Calculated properties

HfNb2Cr8Al (R3m) by r2SCAN → mean Bader basin volume (Hf) 13.6 Å³, mean Bader basin volume (Nb) 14.9 Å³, mean Bader basin volume (Cr) 13.7 Å³, mean Bader basin volume (Al) 11.2 Å³
La4Ni5Cu2 (P2/m) by r2SCAN → mean Bader basin volume (La) 22.2 Å³, mean Bader basin volume (Ni) 18.1 Å³, mean Bader basin volume (Cu) 18.9 Å³
V2Rh9Cu (No. 123) by r2SCAN → mean Bader basin volume (V) 8.9 Å³, mean Bader basin volume (Rh) 14.7 Å³, mean Bader basin volume (Cu) 10.7 Å³
Pd2Cu5Au (No. 139) by r2SCAN → mean Bader basin volume (Pd) 15.7 Å³, mean Bader basin volume (Cu) 11.4 Å³, mean Bader basin volume (Au) 17.2 Å³